Simulation summary

LiHoSe2 (R-3m)
functional: HSE
remark: 4f levels left out
calculated least direct gap: 3.67 eV